Relaxed structures from a DFT study of Ag on Hf's site in HfZrO4 (P21)

They can include metastable forms and reference structures, such as a clean host or a free molecule. Learned potentials proposed many of the starting structures, and made any amorphous part.

A periodic cell (AgHf15O64Zr16, net moment 1 μB), relaxed in HSE06 with forces of up to 0.15 eV/Å left:
96
Lattice="-0.0046 0 10.5321 10.0993 0 5.2652 -0.0023 10.1551 5.266" pbc="T T T"
O 2.134 0.652 1.89
Zr 1.116 2.547 2.446
O 2.866 3.215 3.315
O 0.191 1.292 3.892
O 5.227 1.268 3.856
O 0.203 6.395 3.877
O 0.184 3.847 4.06
O 2.85 0.729 4.523
O 7.88 0.743 4.568
O 2.903 5.743 4.564
Hf 3.847 2.542 5.091
Hf 1.168 0.024 5.443
Hf 6.215 0.014 5.447
Hf 1.182 5.11 5.455
O 2.175 3.287 5.965
O 7.231 3.254 5.994
O 2.179 7.939 5.984
O 4.828 1.269 6.468
O 4.898 6.326 6.471
O 9.736 1.383 6.634
O 4.868 3.797 6.703
O 2.16 0.728 7.198
O 7.15 0.69 7.23
O 2.16 5.778 7.229
O 7.239 5.813 7.195
Zr 6.22 2.529 7.748
Zr 1.15 2.565 7.746
Zr 6.254 7.618 7.734
Zr 1.159 7.596 7.829
Zr 8.916 0.065 8.07
Zr 3.881 5.062 8.08
Zr 8.927 5.117 8.086
Zr 3.894 10.15 8.075
O 2.862 3.25 8.629
O 7.907 3.295 8.619
O 2.874 8.338 8.606
O 7.976 8.331 8.608
O 0.034 1.399 9.007
O 5.148 1.261 9.131
O 5.238 6.346 9.111
O 0.171 6.364 9.162
O 5.216 3.803 9.347
O 0.177 3.858 9.338
O 0.178 8.912 9.34
O 5.246 8.89 9.306
O 7.876 0.779 9.808
O 2.854 5.823 9.829
O 7.922 5.842 9.842
O 2.84 0.653 9.862
Hf 3.834 2.531 10.388
Hf 8.925 2.574 10.368
Hf 3.881 7.609 10.362
Hf 8.959 7.654 10.367
Hf 6.209 0.018 10.703
Hf 1.162 5.098 10.722
Hf 6.235 5.074 10.701
O 2.205 8.366 11.248
O 7.268 8.372 11.237
O 2.167 3.283 11.25
O 7.235 3.28 11.253
O 9.901 1.291 11.708
O 4.869 6.343 11.727
O 4.841 1.265 11.756
O 9.888 6.381 11.785
O 4.861 3.798 11.947
O 9.902 3.839 11.948
O 4.867 8.874 11.935
O 10.014 8.939 11.925
O 7.21 0.738 12.451
O 2.174 5.817 12.467
O 7.213 5.799 12.457
Zr 6.227 2.552 13.016
Zr 1.2 7.649 13.002
Zr 6.262 7.627 12.98
Zr 8.923 0.054 13.333
Zr 3.851 5.051 13.322
Zr 3.839 10.134 13.315
Zr 8.898 5.094 13.351
O 7.971 8.327 13.845
O 7.876 3.318 13.902
O 2.915 8.3 13.893
O 5.247 6.334 14.364
O 5.21 3.805 14.604
O 5.292 8.879 14.562
O 0.259 8.97 14.61
O 7.898 5.843 15.11
Hf 8.942 2.517 15.638
Hf 3.988 7.551 15.572
Hf 8.913 7.64 15.646
Hf 6.247 5.032 15.977
Ag 1.309 9.952 16.079
O 7.234 8.382 16.511
O 9.914 6.394 17.029
O 9.921 3.877 17.218
O 4.842 8.87 17.183
O 9.927 8.916 17.229

A periodic cell (AgHf15O64Zr16, charge -1), relaxed in HSE06 with forces of up to 0.12 eV/Å left:
96
Lattice="-0.0046 0 10.5321 10.0993 0 5.2652 -0.0023 10.1551 5.266" pbc="T T T"
O 2.14 0.695 1.891
Zr 1.119 2.563 2.433
Zr 3.885 0.005 2.796
O 2.881 3.198 3.292
O 5.229 1.272 3.845
O 0.203 1.306 3.889
O 0.207 6.411 3.877
O 0.189 3.865 4.051
O 2.865 0.718 4.526
O 7.882 0.747 4.563
O 2.929 5.672 4.564
Hf 3.846 2.544 5.079
Hf 1.169 0.035 5.426
Hf 6.22 0.014 5.441
Hf 1.196 5.129 5.467
O 2.153 3.245 5.933
O 7.225 3.258 5.979
O 2.208 7.803 6.01
O 4.827 1.27 6.461
O 4.881 6.319 6.482
O 9.697 1.425 6.655
O 4.865 3.794 6.689
O 2.149 0.716 7.197
O 7.139 0.681 7.228
O 7.233 5.81 7.189
O 2.085 5.588 7.314
Zr 6.23 2.532 7.739
Zr 1.155 2.583 7.73
Zr 1.21 7.583 7.743
Zr 6.249 7.621 7.727
Zr 8.927 0.071 8.057
Zr 3.869 5.046 8.083
Zr 8.931 5.134 8.082
O 2.886 3.21 8.617
O 7.913 3.303 8.608
O 2.889 8.339 8.602
O 7.97 8.335 8.597
O 0.018 1.425 8.983
O 5.169 1.271 9.123
O 5.241 6.354 9.114
O 0.179 6.383 9.155
O 5.222 3.807 9.341
O 0.184 3.87 9.328
O 0.185 8.93 9.306
O 5.253 8.894 9.302
O 2.86 0.678 9.842
O 7.886 0.777 9.801
O 2.875 5.821 9.844
O 7.927 5.849 9.835
Hf 3.836 2.53 10.381
Hf 8.931 2.585 10.357
Hf 3.883 7.62 10.358
Hf 8.969 7.684 10.36
Hf 6.21 0.013 10.683
Hf 1.161 5.121 10.71
Hf 6.243 5.087 10.695
O 2.168 3.299 11.234
O 7.234 3.281 11.238
O 2.195 8.362 11.234
O 7.261 8.368 11.23
O 4.847 1.265 11.744
O 9.9 1.298 11.696
O 4.87 6.349 11.729
O 9.869 6.386 11.777
O 4.869 3.802 11.94
O 9.887 3.841 11.931
O 4.862 8.879 11.928
O 10.007 8.958 11.895
O 7.209 0.737 12.444
O 2.167 5.823 12.471
O 7.209 5.799 12.457
Zr 6.234 2.555 13.004
Zr 6.247 7.632 12.991
Zr 1.189 7.671 12.993
Zr 8.925 0.058 13.317
Zr 3.852 5.052 13.312
Zr 8.908 5.111 13.345
Zr 3.838 10.143 13.321
O 7.965 8.331 13.837
O 7.877 3.328 13.89
O 2.906 8.298 13.879
O 5.241 6.333 14.363
O 5.22 3.802 14.591
O 5.273 8.888 14.559
O 0.247 8.986 14.568
O 7.904 5.846 15.105
Hf 8.939 2.529 15.626
Hf 3.907 7.541 15.604
Hf 8.924 7.657 15.619
Hf 6.241 5.047 15.965
Ag 1.305 10.004 16.049
O 7.234 8.379 16.5
O 9.91 6.413 17.026
O 9.926 3.904 17.204
O 4.845 8.876 17.188
O 9.919 8.931 17.195

A periodic cell (AgHf15O64Zr16, charge -2, net moment 1 μB), relaxed in HSE06 with forces of up to 0.15 eV/Å left:
96
Lattice="-0.0046 0 10.5321 10.0993 0 5.2652 -0.0023 10.1551 5.266" pbc="T T T"
O 2.206 0.785 1.966
Zr 1.152 2.55 2.433
Zr 3.865 0.028 2.789
O 2.888 3.227 3.317
O 5.232 1.281 3.848
O 0.217 1.298 3.888
O 0.205 6.379 3.878
O 0.191 3.849 4.058
O 2.891 0.715 4.579
O 7.881 0.74 4.565
O 2.93 5.682 4.568
Hf 3.856 2.547 5.085
Hf 1.175 0.029 5.423
Hf 6.217 0.005 5.44
Hf 1.196 5.118 5.464
O 2.161 3.241 5.94
O 7.237 3.265 5.969
O 2.178 7.818 5.992
O 4.842 1.281 6.474
O 4.866 6.326 6.48
O 9.718 1.413 6.648
O 4.871 3.803 6.685
O 2.145 0.708 7.201
O 7.158 0.676 7.215
O 7.222 5.801 7.195
O 2.084 5.599 7.306
Zr 6.244 2.536 7.73
Zr 1.165 2.566 7.736
Zr 1.175 7.601 7.721
Zr 6.226 7.63 7.729
Zr 8.946 0.048 8.04
Zr 3.854 0.02 8.081
Zr 3.861 5.058 8.08
Zr 8.928 5.119 8.082
O 2.893 3.231 8.604
O 7.927 3.287 8.603
O 7.913 8.332 8.603
O 2.868 8.352 8.597
O 0.021 1.412 8.984
O 5.264 1.289 9.12
O 0.169 6.382 9.149
O 5.23 6.361 9.116
O 5.229 3.821 9.334
O 0.193 3.864 9.332
O 0.18 8.925 9.308
O 5.237 8.896 9.305
O 2.953 0.752 9.79
O 7.917 0.751 9.812
O 2.868 5.831 9.841
O 7.92 5.832 9.832
Hf 3.849 2.525 10.364
Hf 8.941 2.564 10.358
Hf 3.868 7.633 10.356
Hf 8.968 7.679 10.36
Hf 6.221 0.019 10.68
Hf 1.163 5.125 10.716
Hf 6.239 5.089 10.7
O 2.195 3.327 11.236
O 7.243 3.28 11.231
O 7.234 8.349 11.225
O 2.176 8.352 11.235
O 4.876 1.28 11.739
O 9.909 1.288 11.699
O 4.859 6.354 11.726
O 9.863 6.344 11.765
O 9.897 3.82 11.939
O 4.853 8.885 11.924
O 9.908 8.877 11.944
O 4.887 3.812 11.952
O 7.215 0.73 12.444
O 2.161 5.824 12.477
O 7.205 5.796 12.465
Zr 6.241 2.552 13.003
Zr 6.234 7.639 12.986
Zr 1.162 7.682 13.008
Zr 8.928 0.033 13.324
Zr 3.85 5.06 13.314
Zr 8.911 5.099 13.341
O 7.892 3.315 13.884
O 2.895 8.313 13.877
O 7.929 8.326 13.863
O 5.234 6.345 14.369
O 0.17 8.915 14.503
O 5.233 3.809 14.593
O 5.26 8.899 14.559
O 7.906 5.833 15.106
Hf 8.95 2.518 15.629
Hf 3.886 7.561 15.602
Hf 8.915 7.658 15.616
Hf 6.236 5.058 15.966
Ag 1.311 10.044 16.015
O 7.218 8.364 16.501
O 9.899 6.408 17.029
O 9.933 3.895 17.202
O 4.829 8.887 17.183
O 9.897 8.926 17.17

A periodic cell (AgHf15O64Zr16, charge -3), relaxed in HSE06 with forces of up to 0.13 eV/Å left:
96
Lattice="-0.0046 0 10.5321 10.0993 0 5.2652 -0.0023 10.1551 5.266" pbc="T T T"
O 2.284 0.883 2.057
Zr 1.179 2.539 2.436
Zr 3.861 0.031 2.79
O 2.881 3.279 3.358
O 0.237 1.284 3.887
O 5.238 1.29 3.851
O 0.204 6.334 3.871
O 0.183 3.823 4.067
O 2.917 0.713 4.629
O 7.88 0.731 4.567
O 2.913 5.723 4.573
Hf 3.869 2.548 5.092
Hf 1.181 0.018 5.417
Hf 1.193 5.085 5.453
O 2.174 3.236 5.953
O 7.249 3.267 5.959
O 2.175 7.907 5.997
O 4.856 1.288 6.487
O 4.854 6.335 6.473
O 9.723 1.401 6.653
O 4.875 3.811 6.682
O 2.141 0.698 7.208
O 7.172 0.662 7.202
O 7.212 5.786 7.199
O 2.102 5.634 7.276
Zr 1.175 2.544 7.739
Zr 6.255 2.54 7.721
Zr 1.153 7.618 7.691
Zr 6.205 7.631 7.726
Zr 8.958 0.025 8.031
Zr 3.871 0.036 8.098
Zr 3.857 5.072 8.075
Zr 8.926 5.098 8.076
O 2.892 3.265 8.599
O 7.941 3.261 8.597
O 7.852 8.335 8.616
O 2.851 8.366 8.606
O 0.004 1.397 8.966
O 5.366 1.303 9.124
O 0.16 6.373 9.135
O 5.222 6.366 9.118
O 0.203 3.847 9.34
O 5.243 3.835 9.328
O 0.179 8.914 9.304
O 5.226 8.894 9.311
O 3.058 0.833 9.733
O 7.952 0.722 9.826
O 2.862 5.838 9.834
O 7.912 5.811 9.825
Hf 3.874 2.539 10.356
Hf 8.946 2.537 10.36
Hf 3.857 7.642 10.355
Hf 8.954 7.651 10.362
Hf 6.235 0.02 10.674
Hf 1.166 5.125 10.717
Hf 6.234 5.093 10.706
Hf 6.213 10.148 10.706
O 7.255 3.283 11.227
O 2.225 3.355 11.245
O 2.162 8.342 11.234
O 7.202 8.323 11.215
O 4.908 1.294 11.732
O 9.923 1.274 11.695
O 9.877 6.296 11.738
O 4.85 6.353 11.726
O 4.849 8.884 11.918
O 4.91 3.826 11.971
O 9.908 3.793 11.953
O 9.779 8.772 12.003
O 7.224 0.731 12.441
O 2.161 5.82 12.478
O 7.216 5.799 12.464
Zr 6.246 2.549 13.003
Zr 6.221 7.64 12.983
Zr 1.145 7.673 13.011
Zr 8.921 -0.001 13.319
Zr 3.848 5.071 13.324
Zr 8.918 5.083 13.34
O 7.902 3.306 13.882
O 2.887 8.318 13.867
O 7.882 8.325 13.897
O 5.232 6.349 14.371
O 0.088 8.823 14.437
O 5.243 3.813 14.598
O 5.244 8.909 14.565
O 7.907 5.819 15.106
Hf 8.958 2.502 15.633
Hf 3.864 7.589 15.603
Hf 8.911 7.653 15.608
Ag 1.269 10.135 15.943
Hf 6.231 5.069 15.965
O 7.214 8.349 16.507
O 9.888 6.396 17.027
O 9.883 8.918 17.145
O 9.939 3.884 17.197
O 4.83 8.898 17.181

A periodic cell (AgHf15O64Zr16, charge +1), relaxed in DD-RSH-CAM with forces of up to 0.18 eV/Å left:
96
Lattice="-0.0046 0 10.5321 10.0993 0 5.2652 -0.0023 10.1551 5.266" pbc="T T T"
O 2.15 0.684 1.857
Zr 1.215 2.54 2.507
O 2.877 3.251 3.328
O 0.135 1.281 3.823
O 5.206 1.262 3.84
O 0.193 6.391 3.872
O 0.194 3.84 4.082
O 2.799 0.796 4.483
O 7.861 0.78 4.544
O 2.914 5.729 4.528
Hf 3.857 2.542 5.112
Hf 1.185 0.003 5.44
Hf 6.226 0.004 5.44
Hf 1.196 5.131 5.45
O 2.211 3.344 5.987
O 7.237 3.264 6.006
O 2.171 7.741 6.021
O 4.853 1.259 6.449
O 4.928 6.307 6.457
O 9.726 1.386 6.581
O 4.886 3.787 6.727
O 7.175 0.706 7.226
O 2.192 0.766 7.165
O 2.185 5.839 7.213
O 7.276 5.836 7.181
Zr 1.167 2.557 7.728
Zr 6.26 7.6 7.741
Zr 6.224 2.516 7.759
Zr 1.131 7.62 7.869
Zr 3.888 5.047 8.082
Zr 8.927 5.083 8.088
Zr 3.89 10.144 8.082
O 7.888 3.311 8.641
O 2.83 8.398 8.637
O 7.948 8.366 8.635
O 2.834 3.295 8.651
O 5.131 1.255 9.108
O 5.216 6.338 9.089
O 0.157 6.364 9.151
O 0.157 3.873 9.336
O 5.224 8.883 9.324
O 5.204 3.795 9.358
O 0.139 8.898 9.389
O 2.806 0.694 9.817
O 7.844 0.783 9.812
O 2.826 5.851 9.808
O 7.913 5.864 9.817
Hf 3.832 2.517 10.378
Hf 8.926 2.565 10.369
Hf 3.875 7.598 10.369
Hf 8.958 7.662 10.359
Hf 1.19 5.059 10.719
Hf 6.255 5.06 10.695
O 2.196 3.298 11.28
O 7.255 3.297 11.266
O 2.236 8.4 11.286
O 7.304 8.407 11.277
O 4.844 1.253 11.742
O 9.93 1.276 11.667
O 4.89 6.337 11.705
O 9.887 6.41 11.789
O 4.883 8.867 11.948
O 10.047 9.018 11.947
O 4.878 3.784 11.956
O 9.925 3.845 11.96
O 7.222 0.756 12.438
O 7.228 5.826 12.44
O 2.202 5.832 12.451
Zr 6.213 2.532 13.001
Zr 1.212 7.629 13.016
Zr 6.255 7.615 12.974
Zr 8.914 0.032 13.312
Zr 3.87 5.052 13.307
Zr 8.906 5.114 13.326
Zr 3.831 10.119 13.315
Zr 8.838 10.146 13.409
O 7.844 3.36 13.892
O 2.888 8.321 13.938
O 7.947 8.319 13.89
O 10.09 1.419 14.222
O 5.244 6.327 14.345
O 5.207 3.796 14.617
O 5.28 8.871 14.571
O 0.256 8.973 14.626
O 7.897 5.835 15.099
Hf 8.877 2.572 15.516
Hf 4.003 7.51 15.562
Hf 8.905 7.592 15.689
Hf 6.261 5.017 15.974
Hf 6.191 10.148 15.979
Ag 1.319 9.989 16.063
O 7.243 8.393 16.54
O 9.936 6.322 17.024
O 4.833 8.852 17.204
O 9.914 3.746 17.254
O 9.941 8.878 17.26

A periodic cell (AgHf15O64Zr16, charge -1), relaxed in DD-RSH-CAM with forces of up to 0.18 eV/Å left:
96
Lattice="-0.0046 0 10.5321 10.0993 0 5.2652 -0.0023 10.1551 5.266" pbc="T T T"
O 2.151 0.702 1.858
Zr 1.121 2.554 2.434
O 2.861 3.218 3.308
O 5.211 1.261 3.819
O 0.19 1.299 3.867
O 0.194 6.406 3.858
O 0.166 3.854 4.072
O 2.849 0.733 4.507
O 7.861 0.767 4.549
O 2.909 5.693 4.551
Hf 3.842 2.525 5.081
Hf 1.171 0.016 5.42
Hf 6.222 0 5.442
Hf 1.197 5.106 5.465
O 2.171 3.258 5.947
O 7.243 3.278 5.998
O 2.239 7.833 6.033
O 4.844 1.261 6.443
O 4.901 6.311 6.461
O 9.708 1.42 6.642
O 4.88 3.787 6.715
O 2.168 0.737 7.178
O 7.16 0.705 7.214
O 7.256 5.834 7.175
O 2.105 5.607 7.296
Zr 6.229 2.518 7.743
Zr 1.159 2.565 7.732
Zr 1.225 7.573 7.742
Zr 6.256 7.611 7.73
Zr 8.929 0.059 8.055
Zr 3.866 5.032 8.086
Zr 8.927 5.126 8.084
Zr 3.881 10.143 8.053
O 2.864 3.228 8.633
O 7.889 3.327 8.622
O 2.875 8.362 8.621
O 7.951 8.362 8.615
O 5.146 1.262 9.102
O 5.227 6.346 9.09
O 0.162 6.372 9.132
O 0.168 8.922 9.323
O 5.235 8.887 9.323
O 5.201 3.799 9.364
O 0.163 3.863 9.351
O 2.815 0.691 9.824
O 7.868 0.797 9.782
O 2.854 5.841 9.828
O 7.909 5.873 9.822
Hf 3.825 2.515 10.383
Hf 8.923 2.568 10.361
Hf 3.879 7.603 10.364
Hf 8.975 7.678 10.359
Hf 1.163 5.111 10.708
Hf 6.246 5.076 10.696
O 2.215 8.384 11.25
O 7.286 8.39 11.249
O 2.182 3.314 11.25
O 7.252 3.303 11.253
O 4.859 1.255 11.722
O 9.921 1.29 11.675
O 4.889 6.341 11.705
O 9.893 6.378 11.757
O 4.88 8.871 11.95
O 10.034 8.959 11.91
O 4.883 3.792 11.964
O 9.902 3.827 11.954
O 7.231 0.766 12.428
O 7.232 5.821 12.444
O 2.187 5.844 12.457
Zr 6.235 2.544 13.006
Zr 6.249 7.617 12.995
Zr 1.196 7.661 12.997
Zr 8.919 0.048 13.31
Zr 3.847 5.041 13.31
Zr 8.908 5.098 13.343
Zr 3.828 10.122 13.321
O 7.85 3.354 13.903
O 2.895 8.31 13.885
O 7.938 8.356 13.851
O 10.089 1.428 14.224
O 5.225 6.321 14.338
O 5.2 3.794 14.614
O 5.259 8.882 14.58
O 0.242 8.988 14.588
O 7.884 5.867 15.088
Hf 8.928 2.518 15.624
Hf 3.908 7.53 15.602
Hf 8.924 7.647 15.616
Hf 6.244 5.035 15.962
Hf 6.215 10.152 15.951
Ag 1.312 9.995 16.053
O 7.257 8.396 16.515
O 9.927 6.408 17.006
O 9.945 3.902 17.233
O 4.871 8.868 17.213
O 9.937 8.924 17.219

A periodic cell (AgHf15O64Zr16, charge -2, net moment 1 μB), relaxed in DD-RSH-CAM:
96
Lattice="-0.0046 0 10.5321 10.0993 0 5.2652 -0.0023 10.1551 5.266" pbc="T T T"
O 2.232 0.803 1.939
Zr 1.157 2.537 2.437
Zr 3.866 0.012 2.788
O 2.868 3.25 3.335
O 5.216 1.274 3.824
O 0.206 1.286 3.865
O 0.191 6.37 3.858
O 0.168 3.837 4.082
O 2.874 0.734 4.561
O 7.863 0.758 4.552
O 2.905 5.71 4.557
Hf 3.855 2.533 5.089
Hf 1.177 0.011 5.417
Hf 1.196 5.094 5.462
O 2.181 3.256 5.956
O 7.255 3.284 5.987
O 2.205 7.87 6.016
O 4.859 1.272 6.456
O 4.884 6.32 6.458
O 9.736 1.403 6.63
O 4.887 3.796 6.711
O 2.163 0.729 7.183
O 7.179 0.7 7.199
O 7.244 5.824 7.183
O 2.107 5.623 7.284
Zr 1.167 2.55 7.735
Zr 6.246 2.522 7.735
Zr 1.186 7.59 7.723
Zr 6.229 7.618 7.731
Zr 8.946 0.035 8.034
Zr 3.848 0.002 8.078
Zr 3.86 5.046 8.082
Zr 8.925 5.106 8.082
O 2.869 3.252 8.62
O 7.906 3.306 8.617
O 2.849 8.378 8.616
O 7.89 8.358 8.62
O -0.004 1.41 8.963
O 5.245 1.277 9.099
O 0.151 6.37 9.126
O 5.215 6.354 9.093
O 0.161 8.916 9.323
O 5.22 8.887 9.329
O 5.209 3.813 9.358
O 0.173 3.853 9.355
O 2.924 0.768 9.763
O 7.901 0.771 9.794
O 2.847 5.849 9.827
O 7.902 5.851 9.818
Hf 3.84 2.51 10.366
Hf 8.934 2.547 10.362
Hf 3.864 7.618 10.361
Hf 8.967 7.665 10.361
Hf 6.231 0.004 10.678
Hf 1.165 5.112 10.717
Hf 6.241 5.077 10.701
Hf 6.217 10.145 10.707
O 7.262 3.3 11.246
O 2.194 8.373 11.249
O 7.255 8.369 11.242
O 2.211 3.341 11.252
O 4.893 1.272 11.715
O 9.93 1.279 11.678
O 4.878 6.346 11.704
O 9.888 6.334 11.744
O 4.871 8.875 11.947
O 4.903 3.806 11.98
O 9.912 3.806 11.964
O 9.923 8.866 11.96
O 7.238 0.758 12.428
O 2.183 5.845 12.465
O 7.228 5.818 12.451
Zr 6.243 2.541 13.004
Zr 6.236 7.624 12.99
Zr 1.165 7.669 13.008
Zr 8.921 0.018 13.316
Zr 3.845 5.05 13.315
Zr 8.91 5.086 13.338
O 7.868 3.338 13.896
O 2.877 8.33 13.888
O 7.905 8.353 13.876
O 5.218 6.335 14.343
O 0.155 8.906 14.512
O 5.215 3.802 14.618
O 5.243 8.894 14.581
O 7.886 5.852 15.09
Hf 8.94 2.508 15.631
Hf 3.887 7.551 15.602
Hf 8.912 7.645 15.614
Hf 6.241 5.047 15.966
Ag 1.305 10.048 16.011
O 7.239 8.381 16.515
O 9.915 6.402 17.009
O 9.954 3.891 17.231
O 4.852 8.882 17.208
O 9.912 8.917 17.189

A periodic cell (AgHf15O64Zr16, charge -3), relaxed in DD-RSH-CAM:
96
Lattice="-0.0046 0 10.5321 10.0993 0 5.2652 -0.0023 10.1551 5.266" pbc="T T T"
O 2.323 0.916 2.038
Zr 1.184 2.529 2.443
Zr 3.865 0.018 2.791
O 2.861 3.303 3.379
O 5.224 1.283 3.829
O 0.19 6.319 3.849
O 0.227 1.271 3.866
O 0.162 3.812 4.091
O 2.9 0.732 4.612
O 7.862 0.748 4.554
O 2.892 5.747 4.56
Hf 3.867 2.533 5.097
Hf 1.185 0.004 5.413
Hf 1.197 5.066 5.451
O 2.193 3.252 5.971
O 7.268 3.285 5.976
O 2.198 7.94 6.024
O 4.872 6.328 6.45
O 4.872 1.278 6.468
O 9.743 1.393 6.642
O 4.892 3.802 6.707
O 2.159 0.72 7.19
O 7.193 0.686 7.186
O 7.234 5.811 7.186
O 2.121 5.651 7.259
Zr 1.181 2.527 7.743
Zr 6.26 2.523 7.724
Zr 1.162 7.603 7.694
Zr 6.206 7.621 7.728
Zr 8.957 0.014 8.023
Zr 3.862 0.024 8.095
Zr 3.853 5.06 8.073
Zr 8.923 5.083 8.074
O 2.868 3.291 8.617
O 7.92 3.281 8.611
O 2.829 8.393 8.624
O 7.821 8.362 8.632
O 5.352 1.287 9.101
O 0.142 6.361 9.114
O 5.204 6.359 9.094
O 0.161 8.907 9.318
O 5.206 8.887 9.335
O 0.181 3.838 9.363
O 5.224 3.828 9.352
O 3.04 0.852 9.705
O 7.938 0.743 9.808
O 7.894 5.83 9.81
O 2.842 5.857 9.821
Hf 3.867 2.526 10.358
Hf 8.941 2.523 10.365
Hf 3.853 7.629 10.36
Hf 8.948 7.635 10.364
Hf 6.243 0.009 10.67
Hf 1.169 5.108 10.718
Hf 6.239 5.08 10.707
Hf 6.217 10.132 10.707
O 7.274 3.302 11.242
O 7.22 8.342 11.231
O 2.179 8.361 11.249
O 2.241 3.369 11.261
O 4.928 1.29 11.707
O 9.944 1.268 11.675
O 4.87 6.347 11.704
O 9.898 6.285 11.717
O 4.866 8.875 11.943
O 4.926 3.822 11.999
O 9.926 3.781 11.978
O 9.787 8.751 12.023
O 7.248 0.756 12.423
O 2.181 5.845 12.463
O 7.238 5.822 12.451
Zr 6.251 2.537 13.004
Zr 6.226 7.627 12.987
Zr 1.144 7.664 13.013
Zr 3.841 5.062 13.323
Zr 8.916 5.07 13.336
O 7.879 3.328 13.894
O 2.866 8.337 13.88
O 7.861 8.354 13.908
O 10.08 1.395 14.21
O 5.216 6.34 14.346
O 0.061 8.802 14.438
O 5.224 3.807 14.622
O 5.224 8.903 14.585
O 7.887 5.84 15.089
Hf 8.95 2.49 15.635
Hf 3.859 7.578 15.604
Hf 8.906 7.642 15.606
Ag 1.264 10.12 15.931
Hf 6.238 5.056 15.965
O 7.233 8.368 16.519
O 9.907 6.393 17.005
O 9.96 3.881 17.225
O 4.85 8.894 17.204
O 9.898 8.911 17.159
Zr 8.913 10.138 18.581

A periodic cell (AgHf15O64Zr16, charge -1, net moment 2 μB), relaxed in DD-RSH-CAM with forces of up to 0.11 eV/Å left:
96
Lattice="-0.0046 0 10.5321 10.0993 0 5.2652 -0.0023 10.1551 5.266" pbc="T T T"
O 2.222 0.773 1.934
Zr 1.154 2.526 2.44
Zr 3.875 0.001 2.79
O 2.851 3.269 3.349
O 5.212 1.271 3.828
O 0.179 6.357 3.843
O 0.19 1.277 3.86
O 0.163 3.823 4.08
O 2.86 0.745 4.55
O 7.862 0.755 4.547
O 2.874 5.792 4.549
Hf 3.852 2.533 5.094
Hf 1.179 0.005 5.426
Hf 1.186 5.08 5.442
O 2.199 3.297 5.981
O 7.257 3.28 5.993
O 2.197 8.105 5.994
O 4.896 6.332 6.439
O 4.86 1.273 6.455
O 9.79 1.356 6.589
O 4.888 3.803 6.713
O 2.175 0.742 7.177
O 7.192 0.711 7.195
O 2.175 5.795 7.202
O 7.246 5.824 7.179
Zr 1.163 2.536 7.747
Zr 6.237 2.525 7.738
Zr 6.236 7.613 7.729
Zr 1.154 7.594 7.784
Zr 8.932 0.035 8.042
Zr 3.861 5.061 8.069
Zr 8.919 5.092 8.073
O 2.848 3.284 8.626
O 7.902 3.296 8.62
O 7.904 8.35 8.619
O 2.841 8.373 8.615
O 0.022 1.381 8.986
O 5.221 1.268 9.097
O 5.209 6.347 9.084
O 0.145 6.356 9.118
O 0.163 8.899 9.338
O 5.217 8.885 9.327
O 0.166 3.844 9.355
O 5.202 3.806 9.356
O 2.903 0.741 9.787
O 7.892 0.77 9.794
O 2.83 5.85 9.807
O 7.896 5.841 9.815
Hf 3.836 2.508 10.37
Hf 8.924 2.541 10.364
Hf 3.864 7.61 10.359
Hf 8.948 7.634 10.358
Hf 6.23 0.008 10.69
Hf 1.168 5.091 10.716
Hf 6.232 5.066 10.697
Hf 6.216 10.15 10.704
O 7.257 8.37 11.239
O 2.207 3.326 11.259
O 7.259 3.299 11.253
O 2.202 8.374 11.254
O 4.888 1.273 11.722
O 9.93 1.276 11.685
O 4.877 6.343 11.702
O 9.914 6.337 11.737
O 4.893 3.805 11.978
O 9.926 3.81 11.97
O 4.876 8.877 11.95
O 9.924 8.851 11.977
O 7.239 0.755 12.431
O 7.234 5.821 12.44
O 2.187 5.84 12.452
Zr 6.237 2.538 13.006
Zr 1.178 7.647 13.009
Zr 6.25 7.62 12.977
Zr 8.922 0.015 13.328
Zr 3.842 5.053 13.317
Zr 8.898 5.071 13.336
Zr 3.842 10.15 13.333
O 7.87 3.325 13.899
O 2.884 8.333 13.888
O 7.913 8.354 13.874
O 5.219 6.339 14.339
O 5.204 3.807 14.618
O 0.168 8.899 14.559
O 5.255 8.884 14.579
O 7.883 5.851 15.084
Hf 8.94 2.501 15.634
Hf 3.943 7.572 15.574
Hf 8.903 7.633 15.629
Hf 6.246 5.038 15.967
Ag 1.299 9.976 16.052
O 7.242 8.383 16.518
O 9.921 6.384 16.999
O 9.944 3.862 17.232
O 4.859 8.879 17.203
O 9.924 8.905 17.213
